DFT results

With r²SCAN, we obtain for a crystal of ZnO with lithium doping of 10^17 per cm³, thermally annealed at 950 °C following 1300 °C growth at anion share 1 under hydrogen at 10^0 bar (remark: hydrogen from H2 or its compound with the anion, whichever gives it the lower chemical potential) a Fermi level at 300 K of 0.191 eV, a log10 of the solubility per cm³ of 21.21 and a supersaturation of -1.98 eV.